First-principles data

amorphous InGaZnO4 of low density (5.24 g/cm³), O atom (bonded to 2 In, 1 Ga and 1 Zn; 2.97 Å from the defect) at an O vacancy holding two H (charge +2; as one H on metal and a hydroxyl; the missing O was bonded to 2 In and 2 Zn; nearest metals In at 2.0 Å, In at 2.2 Å, Zn at 2.2 Å, Zn at 2.3 Å and Ga at 3.4 Å); LAK on r2SCAN geometries (remark: such values missed their lab check; a learned potential made the glass); quadrupole coupling C_Q of ¹⁷O: -2.18 MHz
SiO2 (amorphous, 4.1 surface OH per nm²), Cl atom (in C3H7Cl2Si; bonded to Si; one of 2 alike) of the adsorbed product of the step O-H* + Si(nPr)Cl3 → O-Si(nPr)Cl2* + HCl, surface coverage 0.69 nm⁻²; r2SCAN ΔSCF on r2SCAN+rVV10 geometries (remark: not checked against measurements; one small patch, and a learned potential made the glass; the surface is metastable, as it has a lower form; the product may have lower forms); core-level Cl 2p3/2 binding-energy shift (relative to Cl bonded to Si in gaseous Si(nPr)Cl3): -0.37 eV; initial-state part of the Cl 2p3/2 shift (relative to Cl bonded to Si in gaseous Si(nPr)Cl3): 0.17 eV; final-state (screening) part of the Cl 2p3/2 shift (relative to Cl bonded to Si in gaseous Si(nPr)Cl3): -0.54 eV
SiH2F2(ads) → SiH2F(ads) + F(ads) on the Mo(110) surface; rev-vdW-DF2 (remark: it probably has a faster way to split); F-Si distance in the transition state (breaking bond): 2.37 Å; magnitude of the transition state's imaginary frequency (rigid slab): 192 cm-1; net Bader charge on the adsorbate in the transition state: -1.05 e; zero-point correction to the forward barrier: -0.03 eV
dissociative electron attachment to gas-phase Nb(O)H2 yielding H⁻ and Nb(O)H; B2GP-PLYP-D3(BJ)//ωB97X-D3(BJ) (remark: not checked against measurements); thermochemical threshold energy at 0 K: 2.33 eV
a-Si3N4 with 4.3 NH2/nm² and 4.3 NH/nm², MoCl5 adsorbed on a full inhibitor layer of octylphosphonic acid (bound by OctPO3H2 + NH2* → PC8H18O3* + NH3; 4.3 per nm²), less one molecule per cell,, 1.16 nm² surface unit cell; HSE06-D3(BJ)//r2SCAN+rVV10 (remark: not checked against measurements; one patch of a glass that a learned potential made; the reference layer relaxed to a lower form; the slab has a lower form); molecular adsorption energy (negative if bound): -0.66 eV
the reaction Si3H8* → SiH3SiHSiH3* + H* on Si-terminated tetragonal MoSi2(112) precovered with 16.9 Si per nm², 1.24 nm² cell; r2SCAN+rVV10//rev-vdW-DF2 (remark: the same calculation in rev-vdW-DF2 missed its lab check on clean surfaces' barriers; the layer has a lower arrangement that the search missed; the surface itself rearranges; counts from the reactant's rearranged layer; it binds differently on the clean surface); energy of the transition state less that on the clean surface, both relative to the gas: 0.00 eV
hydroxylated α-Al2O3(1-102) (4.1 terminal OH/nm², 4.1 bridging OH/nm²), surface O atom (bonded to Al, and to Si of the adsorbate; accepting an H bond from O; level with the adsorbate-free surface's top heavy atom) beside the adsorbed product of the step O-H* + SiMe3(NMe2) → O-SiMe3* + HNMe2, surface coverage 0.82 nm⁻²; r2SCAN ΔSCF on r2SCAN+rVV10 geometries (remark: its lab check passed, but had no case like this; the product may have lower forms); core-level O 1s binding energy (from the vacuum level of the adsorbate-free surface, calibrated to one measured line): 535.28 eV; core-level O 1s binding-energy shift (relative to the substrate's own line): -0.54 eV; initial-state part of the O 1s shift (relative to the substrate's own line): -0.68 eV; final-state (screening) part of the O 1s shift (relative to the substrate's own line): 0.14 eV
intermediate in the formation of Pt(CH3O)Cl(CO)2 and HCl from PtCl2(CO)2 and CH3OH by vapor-phase protonolysis, singlet spin state, no reacting bonds other than H–O (old) and Pt–O (new); ωB97X-D3(BJ); H-Cl distance (bond that the reaction forms): 1.94 Å; H-Cl Mayer bond order (bond that the reaction forms): 0.24